Simulation summary

Formula & Space group & Theory & avg. distance from As to its 4 NNs [Å] & avg. distance from P to its 4 NNs [Å] \\
\hline
Al$_{4}$AsPSb$_{2}$ & Pm & DFT (PBE) & 2.502 & 2.432 \\